Calculated properties

With HSE06, we obtain for the (110) facet of MgZrPdZn (space group F-43m, No. 216) (4.6 Å slab) a density of states within about 0.2 eV of the Fermi energy of 0.344 states/eV per atom. Calculations on a (110) film of Sc3Ru2Co (about 9 Å thick ({110} on the underlying cubic axes), with Mg for the outermost Co) with PBEsol yield a density of states within about 0.2 eV of the Fermi energy of 0.832 states/eV per atom. Calculations on a two-dimensional crystal of VSe2 (space group Cmce, No. 64) (4-layer slab) with v2-sregTM yield a density of states within about 0.2 eV of the Fermi energy of 0.157 states/eV per atom, a spin polarisation near the Fermi level of -48.18 % and a maximum spin magnetic moment on a single atom of 1.031 μB. Calculations on NiTeS (space group P3m1, No. 156) with r2SCAN yield a density of states within about 0.2 eV of the Fermi energy of 0.412 states/eV per atom and an average v_F of 5.135 10⁵ m/s. Calculations on the (110) facet of HfTiTaPd (space group P4mm, No. 99) (6.8 Å slab) with LDA yield a density of states within about 0.2 eV of the Fermi energy of 1.314 states/eV per atom. With SOGGA, we obtain for Zr4CuC2N (space group R-3m, No. 166) a density of states within about 0.2 eV of the Fermi energy of 0.610 states/eV per atom. With PBEsol, we obtain for Nb2V2C3 (space group C2/m) a density of states within about 0.2 eV of the Fermi energy of 0.518 states/eV per atom, a Voigt–Reuss–Hill shear modulus of 147.5 GPa, a VRH Young's modulus of 367.4 GPa, a ν_H of 0.245, a longitudinal acoustic velocity (polycrystalline average) of 7.975 km/s and an isotropic aggregate V_S of 4.634 km/s. Calculations on In2Te3 (space group R-3c, No. 167) with PBEsol yield a density of states within about 0.2 eV of the Fermi energy of 0.119 states/eV per atom. With LDA, we obtain for SrPdAuAs2 (space group P4/nmm, No. 129) a density of states within about 0.2 eV of the Fermi energy of 0.307 states/eV per atom. With r2SCAN, we obtain for the (110) facet of GdHg (space group Pm-3m, No. 221) (13.1 Å slab) a density of states within about 0.2 eV of the Fermi energy of 0.721 states/eV per atom, a spin polarisation near the Fermi level of 23.68 % and a maximum spin magnetic moment on a single atom of 7.503 μB. With PBEsol, we obtain for In2Cu2Sn (space group C2/c) a density of states within about 0.2 eV of the Fermi energy of 0.340 states/eV per atom, a Voigt–Reuss–Hill shear modulus of 28.29 GPa, a VRH Young's modulus of 75.49 GPa, a ν_H of 0.334, a longitudinal acoustic velocity (polycrystalline average) of 3.764 km/s and an isotropic aggregate V_S of 1.877 km/s. With PBEsol, we obtain for the (10-10) facet of Hf3Zr3GaBi2 (space group P-62m, No. 189) (13.2 Å slab) a density of states within about 0.2 eV of the Fermi energy of 0.964 states/eV per atom. With HSE06, we obtain for the (11-20) facet of Sc2Zr3Zn2 (space group R3m, No. 160) (7.2 Å slab) a density of states within about 0.2 eV of the Fermi energy of 0.904 states/eV per atom. Calculations on a (010)-oriented film of Mg3Ga2Al (~7 Å thick ({001} of the parent tetragonal lattice)) with HSE06 yield a density of states within about 0.2 eV of the Fermi energy of 0.358 states/eV per atom. Calculations on the (11-20) facet of IrNiSi4 (space group R-3m, No. 166) (5.9 Å slab) with rev-vdW-DF2 yield a density of states within about 0.2 eV of the Fermi energy of 0.507 states/eV per atom. With LDA, we obtain for the (100) facet of Ti5Sb (space group Cmmm, No. 65) (12.0 Å slab) a density of states within about 0.2 eV of the Fermi energy of 1.360 states/eV per atom. With optB86b-vdW, we obtain for Hf2PSe2 (space group R-3m, No. 166) a density of states within about 0.2 eV of the Fermi energy of 0.300 states/eV per atom. Calculations on the (11-20) surface of TiPdGe (space group P-6m2) (6.4 Å film) with r2SCAN+rVV10 yield a density of states within about 0.2 eV of the Fermi energy of 0.720 states/eV per atom. Calculations on a two-dimensional crystal of PdZrWSe6 (space group Cm, No. 8) (2-layer slab) with HSE06+D3(BJ) yield a density of states within about 0.2 eV of the Fermi energy of 0.168 states/eV per atom. Calculations on the (010) surface of IrCuB (space group Fdd2) (9.9 Å film) with r2SCAN yield a density of states within about 0.2 eV of the Fermi energy of 0.277 states/eV per atom. Calculations on the (10-10) facet of ordered Hf0.5Ti0.5N (space group P-3m1, No. 164) (6.2 Å slab) with LDA yield a density of states within about 0.2 eV of the Fermi energy of 0.488 states/eV per atom. Calculations on YPo (space group Fm-3m) with r2SCAN yield a density of states within about 0.2 eV of the Fermi energy of 0.648 states/eV per atom and an average v_F of 7.216 10⁵ m/s. Calculations on TaRu3Ge2 (space group P4/mmm) with OFR2 yield a density of states within about 0.2 eV of the Fermi energy of 0.569 states/eV per atom. With SOGGA, we obtain for the (111) surface of PuRh3 (space group Pm-3m) (4.5 Å film) a density of states within about 0.2 eV of the Fermi energy of 4.161 states/eV per atom.